{"formula": "tmm adsorbed on Al-terminated Ni2Al3(10-11)", "case": "tmm: trimethylenemethane", "xc": "rev-vdW-DF2", "remark": "this method missed its lab check", "E_form using CH₄ gas and H₂ gas as references [eV]": 2.03}
{"formula": "gaseous In(allyl)Me2", "case": "name: (allyl)dimethylindium", "xc": "binary-encounter-Bethe (BEB) theory on G0W0 levels//ωB97X-D3(BJ)", "remark": "not checked against measurements", "electron-impact ionization rate constant (Maxwellian EEDF, Te = 2 eV) [m³/s]": 7.6e-16, "electron-impact ionization rate constant (Maxwellian EEDF, Te = 3 eV) [m³/s]": 5.2e-15, "electron-impact ionization rate constant (Maxwellian EEDF, Te = 5 eV) [m³/s]": 3e-14, "electron-impact ionization rate constant (Maxwellian EEDF, Te = 10 eV) [m³/s]": 1.4e-13}
{"formula": "CH₃CH(CH₃)OH* dissociation into CH₃CH(CH₂)OH* + H* on the Mo(110) surface at an acac coverage of 2.3 nm⁻²", "case": "1.75 nm² cell, acac: acetylacetonate", "xc": "optB88-vdW//rev-vdW-DF2", "remark": "the same calculation in rev-vdW-DF2 missed its lab check on clean surfaces' barriers; the layer has a lower arrangement that the search missed; the clean surface's cell may differ in width", "difference in gas-referenced transition-state energy between the covered and clean surfaces (covered − clean) [eV]": 0.68}
{"formula": "wurtzite GaN", "sg": "No. 186", "case": "complex of a N self-interstitial and Fe on the Ga site, charge -1, spin 3/2, about Cs symmetry, nucleus: N with 3 Ga at 1.91 Å and 1 Fe at 2.10 Å, 2.1 Å from the atom with the most spin", "xc": "PBEsol on HSE06 geometries", "a_iso(¹⁴N) [MHz]": 6.79, "¹⁴N anisotropic hyperfine constant b (A∥ = a + 2b) [MHz]": 1.08, "quadrupolar coupling constant CQ for nitrogen-14 [MHz]": -0.95, "net spin within the atom's Voronoi cell [electrons]": 0.102}
{"formula": "elementary step Al(C₂H₅)₃F(ads) + ZrF₃(ads) → Al(C₂H₅)₂F(ads) + Zr(C₂H₅)F₃(ads) on Al-terminated D0_23 ZrAl₃(110)", "xc": "optB88-vdW//rev-vdW-DF2", "remark": "this method puts whole depositions too far uphill", "ΔE_rxn (species adsorbed separately) [eV]": -0.80}
{"formula": "α-cristobalite SiO₂(101) slab carrying 4.9 OCH₃ per nm² of surface", "case": "C atom (in CH3; bonded to 3 H, and to C of the surface) of reacted InMe3 (split into C2H6In (on O) and C2H6 (with CH3 from the slab, with no bond to the surface)), coverage 0.61 per nm²", "xc": "HSE06 ΔSCF on r2SCAN+rVV10 geometries", "remark": "not checked against measurements; other products may be lower", "ΔEB(C 1s) relative to gas-phase TMIn (C bound to 3 H and In) [eV]": 0.31}
{"formula": "ZnO (hexagonal, P63mc) with 2.78% Tl occupancy on the Zn site (1.2×10²¹ cm⁻³)", "case": "periodically doped with neutral impurities, r2SCAN cell parameters from before doping, excluding SOC", "xc": "TASK on r2SCAN geometries", "remark": "not checked against measurements; its carriers are neither clearly free nor bound", "computed average majority-spin Tl s-level energy in the gap above the valence-band edge [eV]": 1.64, "computed lowest energy of the majority-spin Tl s-like state in the forbidden gap, measured from the valence-band maximum [eV]": 1.27, "computed upper edge of the majority-spin thallium s level in the band gap above the valence-band maximum [eV]": 1.72, "filling of the majority-spin Tl s level in the gap [%]": 97, "localisation on Tl of the majority-spin Tl s defect level in the gap [%]": 34}
{"formula": "near-interface V_O, a-Al₂O₃ on bixbyite In₂O₃(001)", "case": "4.8 Å into the bixbyite In2O3 from interface 2, at a site bonded to 4 In", "xc": "HSE", "remark": "one site in one model", "M_tot (spin) for charge state 0 [Bohr magnetons]": 0.00, "shortest In···In separation across the vacancy, charge state 0 [angstrom]": 3.33}